Crystal, Space group, Method, E_form [eV atom⁻¹]
LaPdGaN, P4/nmm, HSE06, -1.05
Ca8N2P2TeSe, Amm2, LDA, -1.41
Al4NP2As, P-4m2, LAK, -0.68
MgMn4Se2Te3, I-4m2, PBEsol, -0.18
HfZrAsP, P-6m2, MACE-MPA-0 (machine-learned potential), -1.26
Ti2CoPtNi2Zn2, C222, PBEsol, -0.51
Ta2MoCN2, Ama2, PBEsol, -0.78
ordered Ge0.25Si0.75C, P-4m2, r2SCAN, -0.18
ReAlSi, I4mm, SevenNet-0 (machine-learned potential), -0.45
Hg4Se2STe, Pm, LDA, -0.20
NbRu2RhAl2, P4mm, optB88-vdW, -0.65
CaPdO3, C2/m, vdW-DF, -1.66